Relaxed structures from a DFT study of these cases:
- rock-salt MgO with 5 Be for Mg in 16 formula units; one quasi-random cell, stress-free
- wurtzite MgO with 5 Be for Mg in 16 formula units; one quasi-random cell, stress-free
- wurtzite BeO; stress-free

They can include metastable forms, forms that only their symmetry keeps from distorting, and reference structures, such as a clean host or a free molecule. Many lattices were held, and may come from another functional. Learned potentials proposed many of the starting structures, and made any amorphous part.

A crystal, started in the rock salt structure (5 Be, 11 Mg and 16 O atoms), loosely relaxed in PBEsol with the lattice free:
32
Lattice="4.1997 4.1156 4.2077 4.1195 4.2199 -4.2319 -4.2033 4.2236 -4.3122" pbc="T T T"
O 1.95 6.433 -6.405
Be 2.338 7.921 -6.034
O 1.874 8.369 -4.608
O -2.14 4.558 -4.422
Mg 4.029 4.342 -4.291
Mg 1.855 6.286 -4.294
O 3.851 6.323 -4.263
Mg -0.111 4.163 -4.197
Mg 3.987 8.39 -4.211
O 3.982 10.585 -4.204
O -0.219 6.326 -3.888
Be -1.766 5.929 -3.601
Be 3.593 10.942 -2.727
Be 0.343 6.879 -2.447
O 2.09 10.401 -2.381
O 3.808 4.102 -2.204
Mg 3.924 6.29 -2.22
O 5.937 6.382 -2.225
Mg 6.029 8.421 -2.222
O -0.251 4.021 -2.136
Mg 1.775 4.252 -2.08
O 1.777 6.317 -2.148
O 3.885 8.419 -2.118
Be 2.494 9.016 -1.733
Mg 6.118 6.198 -0.263
Mg 3.962 4.157 -0.15
O 4.016 6.236 -0.092
O 6.062 8.347 -0.083
O 1.895 4.299 -0.041
Mg 1.914 6.322 -0.035
O 4.05 4.118 2.085
Mg 4.19 6.11 2.083

A crystal, started in the rock salt structure (5 Be, 11 Mg and 16 O atoms), relaxed in PBEsol with the lattice free:
32
Lattice="4.0463 4.2201 4.2286 4.1216 4.3089 -4.393 -3.915 4.1779 -4.3175" pbc="T T T"
O 0.362 8.608 -6.616
Be 1.765 8 -6.239
O 2.157 8.404 -4.734
O -0.181 6.316 -4.593
O 2.164 4.389 -4.419
Mg 2.032 6.39 -4.385
Mg 4.16 8.536 -4.384
Mg -0.016 4.247 -4.293
O 2.178 6.443 -2.387
O 0.134 4.347 -2.265
Mg 2.198 4.334 -2.262
Mg 4.231 6.499 -2.283
O 0.306 8.554 -2.307
O 4.196 8.658 -2.297
O -1.857 2.216 -2.152
Mg 0.237 2.21 -2.119
Be -0.309 5.825 -1.932
Be 1.664 7.86 -1.904
Be 3.514 10.031 -1.858
O 0.077 6.241 -0.442
O 2.104 8.228 -0.443
O 4.162 6.402 -0.158
Mg 6.163 6.454 -0.137
Mg 0.093 0.099 0.046
O 0.373 2.209 -0.006
O 2.117 4.241 -0.017
Mg 4.117 4.33 -0.037
Mg 2.077 6.306 0.002
Be 2.118 2.535 0.299
O 6.246 6.554 1.818
O 2.204 2.301 1.952
Mg 2.14 4.362 2.144
